Simulation summary

Task: estimate the DFT (PBEsol) result for NiNa2O2 in No. 166 (on the lattice of Ag2NiO2).
Answer: mean NN distance 2.062 Å and ⟨d⟩ from the Na site to its 12 NNs 2.743 Å

Q: What does HSE06 hybrid DFT give for LuAcS3 in No. 63 (on the lattice of AcLuSe3)?
A: The mean NN distance is 2.824 Å and the ⟨d⟩ from the S site to its 2 NNs is 2.793 Å.